Computed values

W7Ag (space group C2/m) by SevenNet-0 (machine-learned potential) => bulk modulus 286 GPa
MgZnO2 (space group P4/nmm), -2% biaxial strain in the (001) plane by HSE06+BSE => refractive index at 589 nm with excitons 1.977